[WC] Sc5SiSe2S2 (C2/m) (remark: doubtful: it includes the strain energy of another functional's geometry): energy of mixing from Sc5SiSe4 and Sc5SiS4 in the I4/m structure = 9.358 meV/atom